Simulation summary

crystal  symmetry  functional  remark  result
DyVO3  P21/c, #14  r2SCAN+U  -  bulk-to-shear modulus ratio 2.13; longitudinal wave speed c_L 6.53 km/s; shear-wave speed c_s 3.51 km/s; Debye sound velocity v_D 3.92 km/s; θ_D 522 K; minimum lattice thermal conductivity 1.5 W/(m K)
Y2Ni3GaGe4  P-4m2, #115  r2SCAN  -  bulk-to-shear modulus ratio 3.42
La2Zn4Ga3Si  P-4m2, #115  r2SCAN  -  bulk-to-shear modulus ratio 2.39
La2RhPt3Si4  P-4m2  r2SCAN  metallic, and in good metals electrons carry most of the heat  bulk-to-shear modulus ratio 2.42; longitudinal wave speed c_L 4.87 km/s; shear-wave speed c_s 2.51 km/s; Debye sound velocity v_D 2.82 km/s; θ_D 320 K; minimum lattice thermal conductivity 0.80 W/(m K)
Rh5PtGa4  P4/mmm  r2SCAN  metallic, and in good metals electrons carry most of the heat  bulk-to-shear modulus ratio 2.66; longitudinal wave speed c_L 5.23 km/s; shear-wave speed c_s 2.61 km/s; Debye sound velocity v_D 2.93 km/s; θ_D 364 K; minimum lattice thermal conductivity 1.0 W/(m K)
LaPdZnGe2  I-4m2, #119  r2SCAN  -  bulk-to-shear modulus ratio 2.42
Ca2Rh3IrSb4  P-4m2, #115  r2SCAN  -  bulk-to-shear modulus ratio 4.57
SrNiN  P42/mmc, #131  r2SCAN  -  bulk-to-shear modulus ratio 2.08; longitudinal wave speed c_L 5.59 km/s; shear-wave speed c_s 3.03 km/s; Debye sound velocity v_D 3.38 km/s; θ_D 394 K; minimum lattice thermal conductivity 0.99 W/(m K)
Ni2IrInB  P4/mmm, #123  r2SCAN  -  bulk-to-shear modulus ratio 2.99
CoP2O7  P21, #4  r2SCAN+U  -  bulk-to-shear modulus ratio 1.57; longitudinal wave speed c_L 6.72 km/s; shear-wave speed c_s 3.94 km/s; Debye sound velocity v_D 4.37 km/s; θ_D 576 K; minimum lattice thermal conductivity 1.6 W/(m K)
V5W4Mn  P4/mmm  r2SCAN  -  bulk-to-shear modulus ratio 3.00
CrCo  Pm-3m, #221  r2SCAN  metallic, and in good metals electrons carry most of the heat  bulk-to-shear modulus ratio 1.75; longitudinal wave speed c_L 7.12 km/s; shear-wave speed c_s 4.06 km/s; Debye sound velocity v_D 4.51 km/s; θ_D 597 K; minimum lattice thermal conductivity 1.7 W/(m K)